[r²SCAN] C15 NpOs₂: imaginary dielectric function ε_2 (interband only) at 0.5 eV = 104, imaginary dielectric function ε_2 (interband only) at 0.75 eV = 78, imaginary dielectric function ε_2 (interband only) at 1 eV = 60, imaginary dielectric function ε_2 (interband only) at 1.25 eV = 53, imaginary dielectric function ε_2 (interband only) at 1.5 eV = 65, imaginary dielectric function ε_2 (interband only) at 2 eV = 34
[r²SCAN] Mg₂IrBi (space group P4/mmm, #123): imaginary dielectric function ε_2 (interband only) at 3 eV = 9.0, imaginary dielectric function ε_2 (interband only) at 5 eV = 7.8
[r²SCAN] Tm₅Ge₃C (space group P6₃/mcm, #193): imaginary dielectric function ε_2 (interband only) at 0.5 eV = 22, imaginary dielectric function ε_2 (interband only) at 0.75 eV = 15, imaginary dielectric function ε_2 (interband only) at 1 eV = 20, imaginary dielectric function ε_2 (interband only) at 1.25 eV = 28, imaginary dielectric function ε_2 (interband only) at 1.5 eV = 20, imaginary dielectric function ε_2 (interband only) at 2 eV = 13
[r²SCAN] BaCaAg4 (space group P6/mmm): imaginary dielectric function ε_2 (interband only) at 0.5 eV = 43, imaginary dielectric function ε_2 (interband only) at 0.75 eV = 34, imaginary dielectric function ε_2 (interband only) at 1 eV = 15, imaginary dielectric function ε_2 (interband only) at 1.25 eV = 20, imaginary dielectric function ε_2 (interband only) at 1.5 eV = 23, imaginary dielectric function ε_2 (interband only) at 2 eV = 11
[r²SCAN+rVV10] LaY4Sb5 (space group Immm): imaginary dielectric function ε_2 (interband only) at 0.5 eV = 1.3, imaginary dielectric function ε_2 (interband only) at 0.75 eV = 2.6, imaginary dielectric function ε_2 (interband only) at 1 eV = 10, imaginary dielectric function ε_2 (interband only) at 1.25 eV = 15, imaginary dielectric function ε_2 (interband only) at 1.5 eV = 13, imaginary dielectric function ε_2 (interband only) at 2 eV = 11
[r²SCAN] Ca₂YAg₃ (space group P4/mmm, #123): imaginary dielectric function ε_2 (interband only) at 0.5 eV = 84, imaginary dielectric function ε_2 (interband only) at 0.75 eV = 37, imaginary dielectric function ε_2 (interband only) at 1 eV = 15, imaginary dielectric function ε_2 (interband only) at 1.25 eV = 8.1, imaginary dielectric function ε_2 (interband only) at 1.5 eV = 6.5, imaginary dielectric function ε_2 (interband only) at 2 eV = 6.7
[r²SCAN] MnAuSn2 (space group P-3m1): imaginary dielectric function ε_2 (interband only) at 0.5 eV = 75, imaginary dielectric function ε_2 (interband only) at 0.75 eV = 54, imaginary dielectric function ε_2 (interband only) at 1 eV = 45, imaginary dielectric function ε_2 (interband only) at 1.25 eV = 42, imaginary dielectric function ε_2 (interband only) at 1.5 eV = 43, imaginary dielectric function ε_2 (interband only) at 2 eV = 24
[r²SCAN] Zr₂NiSi (space group P2₁/m, #11): imaginary dielectric function ε_2 (interband only) at 3 eV = 11, imaginary dielectric function ε_2 (interband only) at 5 eV = 9.6